Calculated properties

When MnGa2F6 (space group C2/c) is calculated with r²SCAN+U and HSE06, the static ε_r is 7.0.
When MgZnSe2 (space group Cm) is calculated with DFT-r2SCAN (remark: signs depend on the cell's orientation), the nonlinear optical coefficient d11 is 10.5 pm/V, the nonlinear optical coefficient d32 is -8.71 pm/V, the nonlinear optical coefficient d13 is -5.95 pm/V, the nonlinear optical coefficient d12 is -4.73 pm/V, the nonlinear optical coefficient d31 is 3.98 pm/V and the nonlinear optical coefficient d33 is 3.58 pm/V.